First-principles data

low-density amorphous InGaZnO4 (4.75 g/cm³), Zn atom (bonded to 4 O at 1.87 to 2.10 Å), defect-free quenched configuration #3 | r²SCAN (remark: such values missed their lab check; a learned potential made the glass) | ⁶⁷Zn quadrupole coupling C_Q (eQV_zz/h): -31.8 MHz | quadrupolar asymmetry parameter η_Q: 0.48